Calculated properties

Calculations on the etch step *Hf + *OH + HBr(g) → *Hf-Br + H2O(g) (HBr turning OH into H2O; once the site has reacted with 1 HBr) on clean (001) facet of m-HfO2 (1.06 nm² surface cell) with r2SCAN+rVV10 (remark: the reference surface relaxed to a lower form; the saddle covers only a later part of the step; the surface is metastable, as it has a lower form) yield a Hf-Br distance at the transition state (a bond that the reaction forms) of 2.83 Å, a O-H distance at the transition state (a bond that the reaction forms) of 1.54 Å, a Br-H distance at the transition state (a bond that the reaction breaks) of 1.52 Å, a O-Hf distance at the transition state (a bond that the reaction breaks, shorter of two) of 2.09 Å, a O-Hf distance at the transition state (a bond that the reaction breaks, longer of two) of 2.28 Å and a lower bound on the transition state's imaginary frequency of 304 cm-1.
Calculations on a C atom (in C6H16N, which has no bond to the surface; bonded to 3 H and C; one of 3 alike) of reacted NEt3 (turned into C6H16N (with H from the slab, with no bond to the surface)) on amorphous SiO2 with 4.1 OH per nm² (coverage 0.69 per nm²) with r2SCAN ΔSCF on r2SCAN+rVV10 geometries (remark: not checked against measurements; one small patch, and a learned potential made the glass; the surface is metastable, as it has a lower form; other products may be lower) yield a core-level C 1s binding-energy shift (relative to C bonded to 3 H and C in gaseous NEt3) of 0.49 eV, an initial-state part of the C 1s shift (relative to C bonded to 3 H and C in gaseous NEt3) of 1.09 eV and a final-state (screening) part of the C 1s shift (relative to C bonded to 3 H and C in gaseous NEt3) of -0.60 eV.